crystal & space group & method & enthalpy of formation [eV/atom] \\
\hline
Y$_{4}$RhH$_{12}$ & Im$\bar{3}$m, no. 229 & r²SCAN & -0.47 \\
CaBeO$_{2}$ & I$\bar{4}$2d, no. 122 & r²SCAN & -2.91 \\
NaBa$_{2}$SrTi$_{2}$Ta$_{2}$O$_{12}$ & P$\bar{4}$m2, no. 115 & r²SCAN & -3.24 \\
Ag3Cd2In & P2/c & r²SCAN & -0.06 \\
TiZn$_{4}$ & R$\bar{3}$m, no. 166 & r²SCAN & -0.07 \\
Ti$_{5}$B$_{4}$C$_{3}$ & P$\bar{3}$m1, no. 164 & r²SCAN & -1.04 \\
LaBiMgSiO$_{6}$ & P2$_{1}$, no. 4 & HSE06 & -2.59 \\
Hg$_{2}$Ta$_{2}$O$_{7}$ & Fd$\bar{3}$m, no. 227 & HSE06 & -2.00 \\
Li$_{2}$Lu$_{2}$Y$_{4}$N$_{7}$ & I4/mmm, no. 139 & r²SCAN & -1.54 \\
Cs2KBiF6 & Fm-3m & r²SCAN+rVV10 & -2.89 \\
Ca$_{2}$Y$_{2}$TeSe$_{3}$ & I4/mmm, no. 139 & r²SCAN & -2.00 \\
BNH & C2/m, no. 12 & r²SCAN+rVV10 & -0.85 \\
MgBe$_{25}$Te$_{26}$ & P3, no. 143 & r²SCAN & -0.47 \\
Lu$_{7}$BiMo$_{4}$O$_{24}$ & C2, no. 5 & r²SCAN+U & -2.95 \\
Ti3Te2 & I4/mmm & PBEsol & -0.58 \\
K$_{3}$TeSeSCl & Pm, no. 6 & r²SCAN+rVV10 & -1.30 \\